HfPdGe in F$\bar{4}$3m by AM05 (remark: without LO-TO splitting) → top zone-centre optical mode 207 1/cm
Ta$_3$Cu in P4/mmm by SOGGA (remark: without LO-TO splitting) → top zone-centre optical mode 186 1/cm